DFT results

* SnAu4Sr in F-43m: PET-OMat-S (machine-learned potential) speed of sound (longitudinal, polycrystalline) 2.779 km s⁻¹, transverse elastic wave velocity in the polycrystal 1.065 km s⁻¹, Debye temperature Θ_D from the average sound velocity 128.0 K
* LiCo2Si in Fm-3m, in the unit cell of Co2FeSi: PET-OMat-S (machine-learned potential) speed of sound (longitudinal, polycrystalline) 6.404 km s⁻¹, transverse elastic wave velocity in the polycrystal 3.941 km s⁻¹, Debye temperature Θ_D from the average sound velocity 580.6 K